TiNbC (#156), neutral C monovacancy, 27-atom supercell, referenced to the pure elements
functional: PBEsol
formation energy: 2.38 eV

Y3Au4 (R-3), neutral Au vacancy (site 3 of 3), 28-atom cell, Au-rich
functional: r2SCAN
formation energy: 1.90 eV

perovskite SrCrO3, neutral Sr monovacancy, 40-atom supercell, referenced to the pure elements
functional: vdW-DF2
remark: doubtful: it includes the strain energy of another functional's geometry
formation energy: 7.08 eV

ZnGeN2 (#160), neutral native N interstitial, 28-atom supercell, referenced to the pure elements
functional: SevenNet-0 (machine-learned potential)
formation energy: 2.43 eV

In7Bi (P-6m2), neutral In vacancy (site 3 of 3), 24-atom cell, In-rich
functional: PET-OMAD-S (machine-learned potential)
formation energy: 0.49 eV

TaNbS2F4 (P4/mmm), neutral Ta interstitial, 32-atom cell, from the pure elements
functional: PBEsol
formation energy: 1.56 eV

TaNb2N3 (#189), neutral Ta monovacancy, 36-atom supercell, referenced to the pure elements
functional: revTPSS
remark: doubtful: it includes the strain energy of another functional's geometry
formation energy: 4.14 eV

CrMoN2 (#156), neutral N monovacancy (site 1 of 4), 32-atom supercell, referenced to the pure elements
functional: PBEsol
formation energy: 1.52 eV

MgCd3S4 (#38), neutral S monovacancy (next to 4 Cd), 32-atom supercell, referenced to the pure elements
functional: PBE+D4
remark: doubtful: it includes the strain energy of another functional's geometry
formation energy: 2.92 eV

rhombohedral Th2Co17, neutral Co monovacancy (site 3 of 4), supercell size: 38 atoms, chemical potential limit: Co-rich
functional: MACE-MPA-0 (machine-learned potential)
formation energy: 1.54 eV

ScInO3 (P63/mmc), neutral Sc vacancy, 30-atom cell, from the pure elements
functional: PBEsol
remark: doubtful
formation energy: 13.88 eV

MgSnSb2 (#160), neutral Mg monovacancy, 28-atom supercell, referenced to the pure elements
functional: PBEsol
formation energy: 1.61 eV

CdZnTe2 (#1), neutral Cu in an interstitial position, 32-atom supercell, referenced to the pure elements
functional: PET-MAD-S 1.6+D3(BJ) (machine-learned potential)
formation energy: 1.40 eV

YSc4N5 (#71), neutral Y on the Sc site (site 1 of 2), 30-atom supercell, referenced to the pure elements
functional: PBE
formation energy: 0.64 eV

Al5InGa2P6As2 (#1), neutral Cu in an interstitial position, 32-atom supercell, referenced to the pure elements
functional: rev-vdW-DF2
remark: doubtful: it includes the strain energy of another functional's geometry
formation energy: 1.81 eV

HgZn2Sn3P6 (#115), neutral Hg on the Zn site, 24-atom supercell, referenced to the pure elements
functional: MACE-MPA-0 (machine-learned potential)
formation energy: 0.99 eV